Simulation summary

At the HSE06 ΔSCF on r²SCAN+rVV10 geometries level, an O atom (bonded to C and Hf; one of 4 alike) of intact adsorbed Hf(OEt)4 on amorphous SiO2 surface with Si-CH3 species at an areal density of 4.1 nm⁻² (coverage 0.34 × 10¹⁴ cm⁻²) (remark: not checked against measurements; one small patch, and a learned potential made the glass) shows a core-level O 1s binding-energy shift (relative to O bonded to C and Hf in gaseous Hf(OEt)4, a mean over 4 such atoms) of -0.92 eV.

According to r²SCAN ΔSCF on HSE06 geometries, an O atom (bonded to 2 Si at 1.61 to 1.63 Å with an angle of 149°; 3.4 Å from the defect's centre; 1.4 Å into the amorphous SiO2 from the interface) at an O vacancy (charge 0; 4.6 Å into the amorphous SiO2 from the interface) in a stack of (001)-oriented monoclinic HfO2 on amorphous SiO2 (remark: atoms' shifts narrowly missed their lab check; one small model of the interface; includes this model's interface dipole) has a core-level O 1s binding-energy shift (relative to the mean line inside the monoclinic HfO2 without the defect) of 1.44 eV.

According to HSE06 ΔSCF on r²SCAN geometries, a hydroxyl's O at interstitial H (charge +1) in a-In–Ga–Zn–O with cation ratio In:Ga:Zn = 3:1:1 (remark: a learned potential made the glass; without the cell's charged background, about 0.2 eV higher per unit of positive charge; some sites aren't minima in HSE06; some sites include a lasting rearrangement of the glass) has a core-level O 1s binding-energy shift (relative to its element's mean in the defect-free film, mean over 32 sites) of 1.53 eV, a core-level O 1s binding-energy shift (relative to its element's mean in the defect-free film, lowest of 32 sites) of 0.59 eV, a core-level O 1s binding-energy shift (relative to its element's mean in the defect-free film, highest of 32 sites) of 2.05 eV, a core-level O 1s binding-energy shift (relative to its element's mean in the defect-free film, mean over the 5 sites where it's bonded to 2 In and 1 Zn) of 1.55 eV and a core-level O 1s binding-energy shift (relative to its element's mean in the defect-free film, mean over the 13 sites where it's bonded to 3 In) of 1.63 eV.

At the r²SCAN ΔSCF level, S_C-O_C in 4H-carborundum (4H polytype, charge +2, on the C site with 4 Si at 1.89 Å, atom: O with 3 Si at 1.76 to 1.95 Å, part of the defect) (remark: such values missed their lab check) shows a core-level O 1s binding-energy shift (relative to O on C's site at charge +2) of -1.08 eV, an initial-state part of the O 1s shift (relative to O on C's site at charge +2) of -1.49 eV and a final-state (screening) part of the O 1s shift (relative to O on C's site at charge +2) of 0.41 eV.

According to HSE06 ΔSCF on r²SCAN geometries, an O atom (neighbours Ga at 1.87 Å (which has 4 O), Ga at 1.93 Å (4 O), In at 2.13 Å (6 O); 1.46 Å from the defect) at an O vacancy (charge +2; the missing O was bonded to 1 In and 2 Ga; nearest metals Ga at 1.7 Å, In at 2.4 Å, Ga at 2.9 Å, Ga at 3.0 Å and In at 3.4 Å) in a-In–Ga–Zn–O with cation ratio In:Ga:Zn = 3:2:1 (remark: not checked against measurements; a learned potential made the glass; includes a lasting rearrangement of the glass; without the cell's charged background, about 0.2 eV higher per unit of positive charge) has a core-level O 1s binding-energy shift (relative to its element's mean in the defect-free film) of 0.80 eV.

According to HSE06 ΔSCF on r²SCAN geometries, an O atom (neighbours Zn at 1.90 Å (which has 2 O), Zn at 1.96 Å (4 O), Zn at 2.03 Å (5 O), Zn at 2.08 Å (4 O); 2.83 Å from the defect) at an O vacancy (charge 0; the missing O was bonded to 1 In and 2 Zn; nearest metals Zn at 1.2 Å, In at 1.8 Å, Zn at 2.5 Å, Zn at 3.3 Å and Zn at 3.3 Å) in a-In–Ga–Zn–O with cation ratio In:Ga:Zn = 2:1:3 (remark: not checked against measurements; a learned potential made the glass) has a core-level O 1s binding-energy shift (relative to its element's mean in the defect-free film) of 0.17 eV.

According to HSE06 ΔSCF, an O atom (bonded to 1 H at 0.97 Å and 2 In at 2.11 to 2.20 Å; bonded to the added H; 3.0 Å into the amorphous In2O3 from the interface) at an In vacancy with added 3 H (charge 0; 3.4 Å into the amorphous In2O3 from the interface) in a stack of amorphous HfO2 on an amorphous In2O3 substrate (remark: atoms' shifts narrowly missed their lab check; one small model of the interface; includes a wider rearrangement of the stack) has a core-level O 1s binding-energy shift (relative to the same atom without the defect) of 1.98 eV.

At the LAK ΔSCF on r²SCAN geometries level, an O atom (neighbours Ga at 1.91 Å (which has 5 O), Ga at 1.92 Å (4 O), Ga at 1.96 Å (4 O); 2.16 Å from the defect) at an O vacancy (charge +2; the missing O was bonded to 3 Ga; nearest metals Ga at 1.9 Å, Ga at 2.4 Å, Ga at 2.7 Å, Ga at 3.0 Å and Ga at 3.2 Å) in Ga2O3 in the amorphous state (remark: not checked against measurements; a learned potential made the glass; without the cell's charged background, about 0.2 eV higher per unit of positive charge) shows a core-level O 1s binding-energy shift (relative to its element's mean in the defect-free film) of 0.71 eV.

According to PBEsol ΔSCF on r²SCAN geometries, La on Al's site next to Mg on Al's site in α-Al2O3 (space group R-3c) (charge -1, atom: O with 2 Al at 1.78 to 1.89 Å, 1 Mg at 2.00 Å and 1 La at 2.12 Å, 2.0 Å from the defect) (remark: such values missed their lab check) has a core-level O 1s binding-energy shift (relative to the perfect crystal) of -1.36 eV.

According to r²SCAN ΔSCF, an O atom (neighbours Zn at 1.96 Å (which has 4 O), Zn at 1.98 Å (4 O), In at 2.14 Å (5 O), In at 2.46 Å (5 O); 3.73 Å from the defect) at an O vacancy (charge +2; the missing O was bonded to 5 Zn; nearest metals Zn at 2.0 Å, Zn at 2.1 Å, Zn at 2.1 Å, Zn at 2.5 Å and Zn at 2.5 Å) in amorphous In-Zn oxide (In:Zn = 1:2) (remark: not checked against measurements; a learned potential made the glass; includes a lasting rearrangement of the glass; without the cell's charged background, about 0.2 eV higher per unit of positive charge) has a core-level O 1s binding-energy shift (relative to its element's mean in the defect-free film) of -0.03 eV.

According to r²SCAN ΔSCF, an O atom (of a hydroxyl; neighbours In at 2.17 Å (which has 6 O), In at 2.40 Å (5 O), In at 2.47 Å (6 O); H at 0.972 Å; 0.97 Å from the defect) at an O vacancy holding two H (charge +2; as one H on metal and a hydroxyl; the missing O was bonded to 2 In and 1 Ga; nearest metals Ga at 1.8 Å, In at 2.3 Å, In at 2.9 Å, In at 3.7 Å and Ga at 3.7 Å) in amorphous In-Ga oxide (In:Ga = 1:1) (remark: a learned potential made the glass; without the cell's charged background, about 0.2 eV higher per unit of positive charge) has a core-level O 1s binding-energy shift (relative to its element's mean in the defect-free film) of 1.18 eV.

According to LAK ΔSCF on r²SCAN geometries, an O atom (of a hydroxyl; neighbours Zn at 2.03 Å (which has 4 O), Ga at 2.09 Å (5 O), Zn at 2.09 Å (4 O); H at 0.973 Å; 0.97 Å from the defect) at interstitial H (charge +1; as a hydroxyl; nearest metals Ga at 2.3 Å, Zn at 2.5 Å, Zn at 2.5 Å, Ga at 2.9 Å and Ga at 3.1 Å) in amorphous gallium zinc oxide with an atomic Ga:Zn ratio of 2:1 (remark: a learned potential made the glass; without the cell's charged background, about 0.2 eV higher per unit of positive charge) has a core-level O 1s binding-energy shift (relative to its element's mean in the defect-free film) of 1.95 eV.

At the PBEsol ΔSCF on HSE06 geometries level, an O atom (bonded to 1 Al at 1.79 Å, 1 Ga at 1.80 Å and 1 In at 2.23 Å; 2.4 Å from the defect's centre; 0.4 Å into the amorphous InGaZnO4 from the interface) at an O vacancy (charge +2; 0.2 Å into the amorphous InGaZnO4 from the interface) in a stack of amorphous Al2O3 on an amorphous InGaZnO4 substrate (remark: atoms' shifts narrowly missed their lab check; one small model of the interface; includes a wider rearrangement of the stack; not converged with the cell's size) shows a core-level O 1s binding-energy shift (relative to the same atom without the defect) of 0.78 eV and an initial-state part of the O 1s shift (relative to the same atom without the defect) of 0.60 eV.

At the r²SCAN ΔSCF level, an O atom (neighbours Ga at 1.88 Å (which has 4 O), Zn at 1.95 Å (4 O), Zn at 2.08 Å (4 O), Zn at 2.14 Å (4 O); 2.4 Å from the defect) at interstitial H (charge -1; as H on metal; nearest metals Zn at 1.6 Å, Zn at 1.8 Å, Ga at 3.1 Å, Ga at 3.1 Å and Zn at 3.3 Å) in amorphous gallium zinc oxide with an atomic Ga:Zn ratio of 1:1 (remark: not checked against measurements; a learned potential made the glass; usually not the lowest form at this charge; without the cell's charged background, about 0.2 eV higher per unit of positive charge) shows a core-level O 1s binding-energy shift (relative to its element's mean in the defect-free film) of -0.45 eV.

According to HSE06 ΔSCF on r²SCAN geometries, an O atom (of a hydroxyl; neighbours Zn at 2.01 Å (which has 4 O), Zn at 2.04 Å (4 O), Zn at 2.05 Å (4 O); H at 0.969 Å; 0.97 Å from the defect) at interstitial H (charge +1; as a hydroxyl; nearest metals Zn at 2.4 Å, Zn at 2.5 Å, Zn at 2.6 Å, Zn at 3.2 Å and Zn at 3.2 Å) in amorphous gallium zinc oxide with an atomic Ga:Zn ratio of 1:2 (remark: a learned potential made the glass; without the cell's charged background, about 0.2 eV higher per unit of positive charge) has a core-level O 1s binding-energy shift (relative to its element's mean in the defect-free film) of 1.80 eV.

According to HSE06 ΔSCF on r²SCAN geometries, H_i-Y_La in A-lanthanum(III) oxide (charge -1, atom: O with 1 Y at 2.35 Å and 3 La at 2.35 to 2.39 Å, 2.4 Å from the defect) (remark: such values missed their lab check) has a core-level O 1s binding-energy shift (relative to the same site in the perfect crystal) of -0.15 eV and a core-level O 1s binding-energy shift (relative to the mean over O's sites in the perfect crystal) of -0.02 eV.

At the HSE06 ΔSCF level, an O atom (bonded to 1 H at 0.98 Å and 1 Si at 1.66 Å with an angle of 115°; bonded to the added H; 0.4 Å into the amorphous InGaZnO4 from the interface) at an O vacancy with added 2 H (charge +4; 0.2 Å into the amorphous SiO2 from the interface) in a stack of a-SiO2 on a-InGaZnO4 (model 2) (remark: atoms' shifts narrowly missed their lab check; one small model of the interface; atoms move off their sites; the passivant doesn't stay bonded at the defect) shows a core-level O 1s binding-energy shift (relative to the mean line inside the amorphous InGaZnO4 without the defect) of 4.14 eV.

At the r²SCAN ΔSCF on r²SCAN+rVV10 geometries level, an O atom (in C2H7GaNO; bonded to H and Ga; accepting an H bond from O) of the adsorbed product of the step O-Ga(NMe2)2* + H2O → O-Ga(NMe2)(OH)* + HNMe2 (earlier: Ga(NMe2)3 monomer binds at O-H and loses NMe2 as HNMe2) on amorphous InGaZnO4 with 6.9 OH groups/nm² (coverage 0.86 × 10¹⁴ cm⁻²) (remark: not checked against measurements; one small patch, and a learned potential made the glass; the surface is metastable, as it has a lower form; the product may have lower forms) shows a core-level O 1s binding-energy shift (relative to O bonded to 2 H in gaseous H2O) of -3.07 eV, an initial-state part of the O 1s shift (relative to O bonded to 2 H in gaseous H2O) of -0.16 eV and a final-state (screening) part of the O 1s shift (relative to O bonded to 2 H in gaseous H2O) of -2.91 eV.

At the HSE06 ΔSCF level, an O atom (bonded to 2 Si at 1.62 to 1.64 Å with an angle of 146°; 4.3 Å from the defect's centre; 0.5 Å into the amorphous SiO2 from the interface) at a Si vacancy with added 2 H (charge -1; spin moment 1 μB; 3.4 Å into the Si from the interface) in a stack of SiO2 on Si(001) (model 3) (remark: atoms' shifts narrowly missed their lab check; one small model of the interface; the mean of any spin-split line) shows a core-level O 1s binding-energy shift (relative to the same atom without the defect) of -0.34 eV.

At the PBEsol ΔSCF on r²SCAN+rVV10 geometries level, an O atom (bonded to C; O-C 1.14 Å; one of 5 alike) of intact adsorbed dicobalt hexacarbonyl tert-butylacetylene on clean Ge(100)-p(2×2) with buckled dimers (coverage 0.78 × 10¹⁴ cm⁻²) (remark: not checked against measurements; partly dissociated, with a bond stretched by over 18%; less sure, as electrons probably drifted into a level that the hole pulls down) shows a core-level O 1s binding-energy shift (relative to O bonded to C in gaseous CCTBA) of -1.34 eV.

At the r²SCAN ΔSCF level, an O atom (neighbours Ga at 1.83 Å (which has 4 O), Ga at 1.89 Å (4 O), Zn at 2.18 Å (5 O), In at 2.50 Å (6 O); 3.86 Å from the defect) at an O vacancy (charge +2; the missing O was bonded to 3 Ga; nearest metals Ga at 1.9 Å, Ga at 2.1 Å, Ga at 2.4 Å, Ga at 3.3 Å and Ga at 3.3 Å) in a-In–Ga–Zn–O with cation ratio In:Ga:Zn = 1:3:2 (remark: not checked against measurements; a learned potential made the glass; includes a lasting rearrangement of the glass; without the cell's charged background, about 0.2 eV higher per unit of positive charge) shows a core-level O 1s binding-energy shift (relative to its element's mean in the defect-free film) of 0.76 eV.

At the HSE06 ΔSCF on r²SCAN+rVV10 geometries level, an O atom (in ClMoO2; bonded to Mo, and to Zn of the surface) of reacted MoO2Cl2 (split into ClMoO2 (on O and Zn) and Cl (on Zn)) on bare wurtzite ZnO(10-10) (coverage 0.75 per nm²) (remark: not checked against measurements; other products may be lower) shows a core-level O 1s binding-energy shift (relative to O bonded to Mo in gaseous MoO2Cl2) of -2.86 eV.

At the PBEsol ΔSCF on HSE06 geometries level, an O atom (bonded to 4 Al at 1.85 to 2.11 Å; 4.6 Å from the defect's centre; 5.1 Å into the amorphous Al2O3 from the interface) at an O vacancy (charge 0; 1.9 Å into the amorphous Al2O3 from the interface) in a stack of amorphous Al2O3 on bixbyite In2O3(001) (remark: atoms' shifts narrowly missed their lab check; one small model of the interface) shows a core-level O 1s binding-energy shift (relative to the same atom without the defect) of 0.88 eV, an initial-state part of the O 1s shift (relative to the same atom without the defect) of 1.11 eV and a final-state (screening) part of the O 1s shift (relative to the same atom without the defect) of -0.23 eV.

According to r²SCAN ΔSCF, F_i-Hf_Zr in baddeleyite (zirconium oxide) (charge -1, atom: O with 2 Zr at 2.07 Å, 1 Hf at 2.13 Å and 1 F at 2.45 Å, 2.1 Å from the defect) (remark: such values missed their lab check) has a core-level O 1s binding-energy shift (relative to the same site in the perfect crystal) of -0.27 eV, a core-level O 1s binding-energy shift (relative to the mean over O's sites in the perfect crystal) of -0.49 eV, an initial-state part of the O 1s shift (relative to the same site in the perfect crystal) of -0.31 eV and a final-state (screening) part of the O 1s shift (relative to the same site in the perfect crystal) of 0.04 eV.